DFT results

[SG4] Zr3NiO (Cmcm), (010) biaxial strain, ε = +2.25% (remark: doubtful: the average over energy may be far from the value at the Fermi level itself, and can even change the other way): density of states N(E) averaged over approximately EF ± 0.2 eV = 0.701 states/eV per atom
[BLYP] Ba2In7Sn (P-4m2), uniaxial strain ∥ [110]: -1.5%, transverse dimensions constant (remark: doubtful): density of states N(E) averaged over approximately EF ± 0.2 eV = 0.284 states/eV per atom
[hybrid DFT (HSE06)] RuNiSi (P4/nmm): density of states N(E) averaged over approximately EF ± 0.2 eV = 0.168 states/eV per atom, near-EF spin polarization = -47.49 %, largest local spin magnetic moment μ_spin = 1.344 Bohr magnetons
[DFT-PBEsol] Ru6PtPd (Fm-3m), lattice fixed to that of Fe6PtPd: density of states N(E) averaged over approximately EF ± 0.2 eV = 0.901 states/eV per atom